[SevenNet-l3i5 (machine-learned potential)] Cr5Cu (P2/m, #10): V/N = 11.7 A^3/atom
[PET-OMat-S (machine-learned potential)] I3In2Na (Immm, #71): V/N = 40.9 A^3/atom
[r2SCAN] Pb3SeSn2Te4 (R-3m, #166): V/N = 32.7 A^3/atom
[HSE06] Ba2LiNi (R3m, #160): V/N = 37.7 A^3/atom
[r2SCAN] F6TiZn (Fm-3m, #225), biaxially strained by -1.5% in the (001) plane: V/N = 14.2 A^3/atom
[PBEsol] Gd3RbK2S6 (C2/m): V/N = 26.1 A^3/atom
[r2SCAN+rVV10] AsGa4P2Sb (I-42m, #121): V/N = 22.6 A^3/atom
[r2SCAN] AgInLaSr (F-43m, #216): V/N = 30.4 A^3/atom
[HSE06] Ge2Rh2Sr (I4/mmm, #139): V/N = 18.9 A^3/atom
[PBEsol] AsKNaRb (F-43m, #216): V/N = 32.9 A^3/atom
[r2SCAN+rVV10] Ge3Pb (R-3m, #166): V/N = 26.8 A^3/atom
[PBEsol] Cu2PdSn2 (P-6m2, #187): V/N = 17.7 A^3/atom